When an O atom (bonded to 2 In and 1 Zn at 1.91 to 2.18 Å) in amorphous InGaZnO4 of low density (4.75 g/cm³) (defect-free, quenched sample 3) is calculated with HSE06 on r2SCAN geometries (remark: such values missed their lab check; a learned potential made the glass; the sign means little, as η is near 1), the quadrupole coupling C_Q of ¹⁷O is -3.44 MHz. We ran transition-state theory on rev-vdW-DF2//r2SCAN+rVV10 on the etch step (*O)2SiF2 + HF(g) → (*O)SiF3 + *OH (HF breaking the Si-O back bond; once the site has reacted with 1 HF) on OH-covered SiO<sub>2</sub> (101) surface (α-cristobalite model) with 4.9 (Si-O)3Si-OH groups per nm² (1.63 nm² cell) (remark: r2SCAN+rVV10 missed its lab check on barriers; a higher saddle may lie on the way) and found that its log10 of the rate of crossing the barrier in s⁻¹ (from the gas at 1 Torr, per free site, 25 °C) is -11.2, its log10 of the rate of crossing the barrier in s⁻¹ (from the gas at 1 Torr, per free site, 250 °C) is -5.7, its log10 of the rate of crossing the barrier in s⁻¹ (from the gas at 1 Torr, per free site, 600 °C) is -2.7, its log10 of the rate constant of crossing the barrier in s⁻¹ (from the adsorbed state, 25 °C) is -10.4, its log10 of the rate constant of crossing the barrier in s⁻¹ (from the adsorbed state, 250 °C) is -0.9 and its log10 of the rate constant of crossing the barrier in s⁻¹ (from the adsorbed state, 600 °C) is 4.2.